Compound; Case; Method; Remark; Result
extra carbon atom in an interstitial position near the SiO2/SiC(11-20) boundary (4H polytype); 0.9 Å into the amorphous SiO2 from interface 1, bonded to 1 C + 1 O at charge +2, bonded to 1 O at charge -2; TASK; "one site in one model; includes a wider rearrangement of the stack; the defect moves or rebonds away from this site; not converged with the cell's size; its depth differs with its charge; the same calculation in HSE06 missed its lab check"; 0/-2 CTL referenced to the 4H-SiC VBM 2.53 eV
extra hydrogen atom in an interstitial position near the Al2O3/SiC(0001) boundary (4H polytype); 4.8 Å into the 4H-SiC from interface 2, the C face, (000-1), of 4H-SiC against Al2O3, bonded to 1 C + 1 Si at charge +1, bonded to 3 Si at charge -1; HSE06; "one site in one model; this method missed its lab check"; "+1/-1 CTL referenced to the 4H-SiC VBM 1.78 eV; +1/-1 charge-transition level with respect to the 4H-SiC CBM, positive below it 1.36 eV; Fermi level above the amorphous Al2O3 VBM at which charge states +1 and -1 have equal formation energy 4.32 eV; CTL (+1/-1) depth below the a-Al2O3 CBM 1.11 eV"